First-principles data

Formula & System & Functional & Remark & Core-level Mo 3d5/2 binding energy (from the Fermi level, calibrated to one measured line) [eV] & Core-level Mo 3d5/2 binding-energy shift (relative to the substrate's own line) [eV] & Initial-state part of the Mo 3d5/2 shift (relative to the substrate's own line) [eV] & Final-state (screening) part of the Mo 3d5/2 shift (relative to the substrate's own line) [eV] \\
\hline
adsorbate-free Mo(110) & surface Mo atom (bonded to 10 Mo, and to O of the adsorbate; 0.1 Å above the adsorbate-free surface's top heavy atom) beside intact adsorbed MeOH, surface coverage 0.89 nm⁻² & r2SCAN ΔSCF on r2SCAN+rVV10 geometries & at best metastable, as a reacted form is lower & 227.91 & 0.01 & 0.15 & -0.14 \\